When Ge on Ga's site with added H near the interface of Al2O3 on cation-terminated In0.5Ga0.5As(001) (3.6 Å into the In0.5Ga0.5As from interface 1, the upper cation-terminated (001) face of In0.5Ga0.5As against Al2O3) is calculated with HISS (remark: one site in one model; shallow levels aren't counted; the passivant doesn't stay bonded at the defect; includes a wider rearrangement of the stack), the stable charge with the Fermi level at the VBM of In0.5Ga0.5As is 2 e and the stable charge with the Fermi level at the CBM of In0.5Ga0.5As is 0.00 e.